When NaLiTaNbO6 in No. 146 is calculated with r2SCAN meta-GGA (remark: doubtful: it includes the strain energy of another functional's geometry), the enthalpy of mixing ΔH_mix from the R3 end members Li2TaNbO6 and Na2TaNbO6 is 17.64 meV/atom.